First-principles data

According to PBEsol, the band of the Si-Si stretch of SiH3 bonded to Si (mixed with the motion of the slab's own bonds; Si-Si stretch of SiH2 bonded to two Si; one mode per cell) at the reacting site before the step Si2H5* → SiH* + SiH4(g) (at two bonded surface atoms (Si-Si2H5 and Si-H)) on otherwise H-covered Si(110) (1.3 nm² cell) (remark: less sure, as it couples to atoms that were held) has a harmonic wavenumber of 400 cm-1. According to PBEsol, the band of the antisymmetric Si-O stretch of O bonded to two Si (one mode per cell) at the reacting site after the step O-SiHCl2* + H2O → O-SiHCl(OH)* + HCl (earlier: SiHCl3 binds at O-H and loses Cl as HCl) on amorphous SiO2 with 4.1 OH/nm² (in-plane cell area of 1.5 nm²) (remark: such values missed their lab check in r2SCAN+rVV10; one small patch, and a learned potential made the glass; the product may have lower forms) has a harmonic wavenumber of 1089 cm-1.